{"formula": "Pm-3m LaMg(100) on F-43m HfPdSn(100)", "xc": "r2SCAN+rVV10 with HSE06 band edges", "remark": "this method failed a lab check: a barrier's change between two metals on one substrate", "electron barrier [eV]": 0.15, "hole barrier [eV]": 0.43}
{"formula": "Ho/Ga2AsP(001) stack", "xc": "r2SCAN with HSE06 band edges", "remark": "this method failed a lab check: a barrier's change between two contacts on one III–V crystal; this method failed a lab check: a barrier's change between two nitrides or other such compounds on Si or Ge; 4f levels left out", "electron barrier [eV]": 0.44, "hole barrier [eV]": 1.37}
{"formula": "α-FeSi2/Si(110) stack, with segregated H", "xc": "r2SCAN with HSE06 band edges", "remark": "this method failed its lab check", "electron barrier [eV]": 0.44, "hole barrier [eV]": 0.68}
{"formula": "film of Al2Mg2O5 on Ge", "xc": "r2SCAN with hybrid band edges", "remark": "a learned potential made the glass; this method failed its lab check", "electron barrier [eV]": 2.517, "hole barrier [eV]": 3.456}
{"formula": "RhTe/O-terminated diamond(110) stack", "xc": "r2SCAN with HSE06 band edges", "remark": "this method failed its lab check", "electron barrier [eV]": 3.98, "hole barrier [eV]": 1.32}
{"formula": "Fm-3m Ni(111) on P42/mnm CoF2(110)", "xc": "r2SCAN+rVV10 with HSE06 band edges", "remark": "this method failed a lab check: a barrier's change between two metals on one substrate", "electron barrier [eV]": 2.70, "hole barrier [eV]": 2.27}
{"formula": "Sc3RuC4 on GaN(10-10)", "xc": "r2SCAN with HSE06 band edges", "remark": "this method failed its lab check", "electron barrier [eV]": 1.08, "hole barrier [eV]": 2.08}
{"formula": "NiGa/Si(110) stack", "xc": "r2SCAN with HSE06 band edges", "remark": "this method failed its lab check", "electron barrier [eV]": 0.50, "hole barrier [eV]": 0.62}
{"formula": "YAg/β-Ga2O3(100) stack", "xc": "r2SCAN with HSE06 band edges", "remark": "this method failed its lab check", "electron barrier [eV]": -0.16, "hole barrier [eV]": 4.35}
{"formula": "GdSi2/InGaP2(001) stack", "xc": "r2SCAN with HSE06 band edges", "remark": "this method failed its lab check; 4f levels left out", "electron barrier [eV]": 0.69, "hole barrier [eV]": 1.04}
{"formula": "I4/mmm MoSi2(101) on C2/m SrBi2O4(100)", "xc": "r2SCAN+rVV10 with HSE06 band edges", "remark": "this method failed a lab check: a barrier's change between two metals on one substrate", "electron barrier [eV]": 0.95, "hole barrier [eV]": 2.58}
{"formula": "R-3m Y2C(10-14) on Pnma CaTiO3(001)", "xc": "r2SCAN+rVV10 with HSE06 band edges", "remark": "this method failed a lab check: a barrier's change between two metals on one substrate", "electron barrier [eV]": 0.18, "hole barrier [eV]": 3.75}